Calculated properties

According to DFT-r2SCAN, an O atom (bonded to 1 In, 2 Ga and 1 Zn; 3.18 Å from the defect) at an O vacancy holding one H (charge +1; as H on metal; the missing O was bonded to 2 In, 1 Ga and 1 Zn; nearest metals Zn at 1.8 Å, In at 2.0 Å, In at 2.1 Å, Ga at 2.8 Å and Ga at 3.5 Å) in a-In–Ga–Zn–O with cation ratio In:Ga:Zn = 3:1:2 (remark: not checked against measurements; a learned potential made the glass; without the cell's charged background, about 0.2 eV higher per unit of positive charge; with the core hole its sign may differ) has a ΔE$_{B}$(O 1s, initial state) with respect to the pristine-film O average of 0.60 eV and an O 1s binding energy shift without final-state effects, relative to the same atom in the absence of the defect of -0.01 eV.

At the DFT-r2SCAN level, an O atom (bonded to 3 In; 2.70 Å from the defect) at an O vacancy holding one H (charge +1; as H on metal; the missing O was bonded to 4 In; nearest metals In at 2.1 Å, In at 2.2 Å, In at 2.3 Å, In at 3.0 Å and Ga at 3.3 Å) in In-Ga-O in the amorphous phase (In:Ga at. ratio 3:1) (remark: not checked against measurements; a learned potential made the glass; without the cell's charged background, about 0.2 eV higher per unit of positive charge; with the core hole its sign may differ) shows a ΔE$_{B}$(O 1s, initial state) with respect to the pristine-film O average of -0.38 eV and an O 1s binding energy shift without final-state effects, relative to the same atom in the absence of the defect of 0.10 eV.

At the DFT-r2SCAN level, an O atom (bonded to 2 Ga and 1 Zn; to 2 Ga and 2 Zn without the defect; 3.55 Å from the defect) at an O vacancy (charge 0; the missing O was bonded to 1 In, 1 Ga and 1 Zn; nearest metals Zn at 1.3 Å, Ga at 2.0 Å, In at 2.4 Å, Ga at 3.2 Å and Ga at 3.5 Å) in a-InGaZnO$_{4}$ model prepared by cooling at 270 K/ps (remark: not checked against measurements; a learned potential made the glass; with the core hole its sign may differ) shows a ΔE$_{B}$(O 1s, initial state) with respect to the pristine-film O average of 0.55 eV and an O 1s binding energy shift without final-state effects, relative to the same atom in the absence of the defect of -0.30 eV.

According to DFT-r2SCAN, an O atom (bonded to 1 In, 2 Ga and 1 Zn; 3.14 Å from the defect) at an O vacancy holding two H (charge +2; as one H on metal and a hydroxyl; the missing O was bonded to 2 In and 1 Zn; nearest metals In at 1.9 Å, Zn at 2.3 Å, In at 2.6 Å, Ga at 2.9 Å and Ga at 3.3 Å) in amorphous In-Ga-Zn oxide (In:Ga:Zn = 3:2:1) (remark: not checked against measurements; a learned potential made the glass; without the cell's charged background, about 0.2 eV higher per unit of positive charge; with the core hole its sign may differ) has a ΔE$_{B}$(O 1s, initial state) with respect to the pristine-film O average of 0.71 eV and an O 1s binding energy shift without final-state effects, relative to the same atom in the absence of the defect of 0.10 eV.

According to DFT-r2SCAN, an O atom (bonded to 1 In, 2 Ga and 1 Zn; 2.60 Å from the defect) at an O vacancy (charge +2; the missing O was bonded to 1 In, 1 Ga and 1 Zn; nearest metals Zn at 1.7 Å, Ga at 2.0 Å, In at 2.3 Å, Ga at 2.6 Å and Ga at 2.8 Å) in a-In–Ga–Zn–O with cation ratio In:Ga:Zn = 1:3:2 (remark: not checked against measurements; a learned potential made the glass; without the cell's charged background, about 0.2 eV higher per unit of positive charge; with the core hole its sign may differ) has a ΔE$_{B}$(O 1s, initial state) with respect to the pristine-film O average of 0.84 eV and an O 1s binding energy shift without final-state effects, relative to the same atom in the absence of the defect of 0.84 eV.

According to DFT-r2SCAN, an O atom (neighbours Ga at 1.83 Å (which has 5 O), In at 2.05 Å (5 O), In at 2.12 Å (5 O)) in In-Ga-O in the amorphous phase (In:Ga at. ratio 1:1) (defect-free, quenched sample 4) (remark: not checked against measurements; a learned potential made the glass) has a ΔE$_{B}$(O 1s, initial state) with respect to the pristine-film O average of -0.43 eV.

At the DFT-r2SCAN level, an O atom (bonded to 1 Ga and 3 Zn; to 1 Ga and 2 Zn without the defect; 2.55 Å from the defect) at interstitial H (charge -1; as H on metal; nearest metals Zn at 1.7 Å, Zn at 1.7 Å, Zn at 2.9 Å, Ga at 3.0 Å and Zn at 3.3 Å) in a-In–Ga–Zn–O with cation ratio In:Ga:Zn = 1:3:6 (remark: not checked against measurements; a learned potential made the glass; usually not the lowest form at this charge; includes a lasting rearrangement of the glass; without the cell's charged background, about 0.2 eV higher per unit of positive charge; with the core hole its sign may differ) shows a ΔE$_{B}$(O 1s, initial state) with respect to the pristine-film O average of 0.43 eV and an O 1s binding energy shift without final-state effects, relative to the same atom in the absence of the defect of 0.55 eV.

According to DFT-r2SCAN, an O atom (bonded to 3 In and 1 Ga; to 4 In and 1 Ga without the defect; 3.21 Å from the defect) at an O vacancy holding two H (charge 0; as two H on metals; the missing O was bonded to 4 In; nearest metals In at 2.1 Å, In at 2.2 Å, In at 2.6 Å, In at 2.6 Å and In at 3.5 Å) in In-Ga-O in the amorphous phase (In:Ga at. ratio 2:1) (remark: not checked against measurements; a learned potential made the glass; with the core hole its sign may differ) has a ΔE$_{B}$(O 1s, initial state) with respect to the pristine-film O average of -0.29 eV and an O 1s binding energy shift without final-state effects, relative to the same atom in the absence of the defect of -0.26 eV.

According to DFT-r2SCAN, an O atom (bonded to 2 In and 1 Zn; 3.47 Å from the defect) at interstitial H (charge -1; as H on metal; nearest metals Zn at 1.5 Å, In at 2.0 Å, In at 3.3 Å, Zn at 3.6 Å and In at 3.7 Å) in a-In–Ga–Zn–O with cation ratio In:Ga:Zn = 1:1:2 (remark: not checked against measurements; a learned potential made the glass; usually not the lowest form at this charge; includes a lasting rearrangement of the glass; without the cell's charged background, about 0.2 eV higher per unit of positive charge; with the core hole its sign may differ) has a ΔE$_{B}$(O 1s, initial state) with respect to the pristine-film O average of -0.19 eV and an O 1s binding energy shift without final-state effects, relative to the same atom in the absence of the defect of -0.18 eV.

According to DFT-r2SCAN, an O atom (bonded to 4 Zn; to 1 In and 3 Zn without the defect; 2.78 Å from the defect) at interstitial H (charge -1; as a hydroxyl; nearest metals Zn at 2.2 Å, Zn at 2.7 Å, In at 2.7 Å, Zn at 2.7 Å and Zn at 2.8 Å) in a-In–Ga–Zn–O with cation ratio In:Ga:Zn = 1:1:4 (remark: not checked against measurements; a learned potential made the glass; it may ionize in a larger cell; metals trap two of the electrons, and in HSE06 such forms are almost never as stable as charge +1; without the cell's charged background, about 0.2 eV higher per unit of positive charge; with the core hole its sign may differ) has a ΔE$_{B}$(O 1s, initial state) with respect to the pristine-film O average of -0.38 eV and an O 1s binding energy shift without final-state effects, relative to the same atom in the absence of the defect of -0.34 eV.

At the DFT-r2SCAN level, an O atom (of a hydroxyl; neighbours Zn at 1.97 Å (which has 4 O), Zn at 2.07 Å (4 O), Zn at 2.15 Å (4 O); H at 1.006 Å; 1.01 Å from the defect) at interstitial H (charge +1; as a hydroxyl; nearest metals Zn at 2.4 Å, Zn at 2.5 Å, Zn at 2.6 Å, In at 2.7 Å and Zn at 2.8 Å) in In-Zn-O in the amorphous phase (In:Zn at. ratio 1:3) (remark: not checked against measurements; a learned potential made the glass; includes a lasting rearrangement of the glass; without the cell's charged background, about 0.2 eV higher per unit of positive charge; with the core hole its sign may differ) shows a ΔE$_{B}$(O 1s, initial state) with respect to the pristine-film O average of 0.96 eV and an O 1s binding energy shift without final-state effects, relative to the same atom in the absence of the defect of 1.16 eV.

At the DFT-r2SCAN level, an O atom (bonded to 3 In and 1 Zn; 2.28 Å from the defect) at interstitial H (charge +1; as a hydroxyl; nearest metals Zn at 2.5 Å, In at 2.6 Å, In at 2.6 Å, Zn at 2.6 Å and Zn at 2.9 Å) in In-Zn-O in the amorphous phase (In:Zn at. ratio 1:1) (remark: not checked against measurements; a learned potential made the glass; includes a lasting rearrangement of the glass; without the cell's charged background, about 0.2 eV higher per unit of positive charge; with the core hole its sign may differ) shows a ΔE$_{B}$(O 1s, initial state) with respect to the pristine-film O average of 0.07 eV and an O 1s binding energy shift without final-state effects, relative to the same atom in the absence of the defect of -0.04 eV.

According to DFT-r2SCAN, an O atom (bonded to 3 In and 1 Ga; 2.52 Å from the defect) at interstitial H (charge +1; as a hydroxyl; nearest metals In at 2.5 Å, Ga at 2.6 Å, In at 2.7 Å, In at 2.7 Å and In at 2.8 Å) in amorphous In-Ga-Zn oxide (In:Ga:Zn = 3:1:1) (remark: not checked against measurements; a learned potential made the glass; without the cell's charged background, about 0.2 eV higher per unit of positive charge; with the core hole its sign may differ) has a ΔE$_{B}$(O 1s, initial state) with respect to the pristine-film O average of 0.47 eV and an O 1s binding energy shift without final-state effects, relative to the same atom in the absence of the defect of 0.13 eV.

According to DFT-r2SCAN, an O atom (bonded to 3 Ga; to 1 In and 2 Ga without the defect; 2.43 Å from the defect) at interstitial H (charge -1; as H on metal; nearest metals Ga at 1.7 Å, In at 2.0 Å, Ga at 3.1 Å, Ga at 3.2 Å and Ga at 3.2 Å) in amorphous In-Ga oxide (In:Ga = 1:5) (remark: not checked against measurements; a learned potential made the glass; usually not the lowest form at this charge; includes a lasting rearrangement of the glass; without the cell's charged background, about 0.2 eV higher per unit of positive charge; with the core hole its sign may differ) has a ΔE$_{B}$(O 1s, initial state) with respect to the pristine-film O average of -0.43 eV and an O 1s binding energy shift without final-state effects, relative to the same atom in the absence of the defect of -0.38 eV.

According to DFT-r2SCAN, an O atom (of a hydroxyl; neighbours Zn at 2.09 Å (which has 4 O), In at 2.32 Å (6 O), In at 2.39 Å (5 O); H at 0.968 Å; 0.97 Å from the defect) at interstitial H (charge +1; as a hydroxyl; nearest metals Zn at 2.6 Å, In at 2.7 Å, In at 2.7 Å, In at 2.9 Å and Zn at 2.9 Å) in a-In–Ga–Zn–O with cation ratio In:Ga:Zn = 5:1:6 (remark: not checked against measurements; a learned potential made the glass; without the cell's charged background, about 0.2 eV higher per unit of positive charge; with the core hole its sign may differ) has a ΔE$_{B}$(O 1s, initial state) with respect to the pristine-film O average of 1.21 eV and an O 1s binding energy shift without final-state effects, relative to the same atom in the absence of the defect of 1.54 eV.

At the DFT-r2SCAN level, an O atom (bonded to 3 In and 1 Zn; to 3 In without the defect; 3.78 Å from the defect) at interstitial H (charge -1; as H on metal; nearest metals Zn at 1.6 Å, In at 2.1 Å, Ga at 2.7 Å, In at 2.8 Å and In at 3.3 Å) in a-In–Ga–Zn–O with cation ratio In:Ga:Zn = 2:2:1 (remark: not checked against measurements; a learned potential made the glass; usually not the lowest form at this charge; includes a lasting rearrangement of the glass; without the cell's charged background, about 0.2 eV higher per unit of positive charge; with the core hole its sign may differ) shows a ΔE$_{B}$(O 1s, initial state) with respect to the pristine-film O average of -0.24 eV and an O 1s binding energy shift without final-state effects, relative to the same atom in the absence of the defect of -0.19 eV.